{"compound": "amorphous InGaZnO₄ generated with a cooling rate of 270 K/ps", "system": "In atom (bonded to 5 O; to 6 O without the defect; 3.61 Å from the defect) at interstitial H (charge -1; as a hydroxyl; nearest metals Ga at 2.3 Å, Ga at 2.8 Å, In at 3.3 Å, In at 3.3 Å and In at 3.6 Å)", "method": "r2SCAN meta-GGA", "remark": "not checked against measurements; a learned potential made the glass; metals trap two of the electrons, and in HSE06 such forms are almost never as stable as charge +1; without the cell's charged background, about 0.2 eV higher per unit of positive charge; with the core hole its sign may differ", "initial-state ΔBE(In 1s) vs. the In mean in the defect-free film [eV]": -0.30, "initial-state In 1s core-level shift (CLS) from the same atom's binding energy in the pristine structure [eV]": -0.06}